Simulation summary

Formula	Symmetry	Case	Method	Remark	Result
barium metatantalate	P-31m	-	LDA	-	formation energy per atom -3.3 eV atom⁻¹
LaYLuAlO6	R3	-	PBEsol	doubtful	hole eff. mass (directional harmonic avg.) 1.634 m_0
Sc3Rh3FeCo2Cd3	Imm2	-	r2SCAN	doubtful: it relaxed to a cell whose proportions differ from the given one's by over 8%	magnetic moment 0.4 μ_B/atom
HfZrCu	P4/nmm	-	PBEsol	-	bulk elastic modulus 124 GPa
Cs3Au2Br	Immm	at 3 gigapascals	r²SCANh	-	computed Eg 2.6 eV
Rb2IBrF2	Cmcm	-	rSCAN	doubtful: it includes the strain energy of another functional's geometry	ΔH_mix relative to RbBrF (I4/mmm) and RbIF (I4/mmm) -13.69 meV per atom
MoAl2	P2/m	-	RPA@r²SCAN	-	formation energy per atom -0.1 eV atom⁻¹
CoN	F-43m	at 6 GPa	PBEsol	without LO-TO splitting	ω_max(Γ) 664 cm^-1